Computed values

crystal, case, method, remark, energy relative to 1 perovskite BaSnO3 + 1 rock-salt BaO [meV per formula unit]
Ruddlesden-Popper form of Ba2SnO4, relaxed to zero stress, GGA-PBEsol, not checked against measurements, -478.5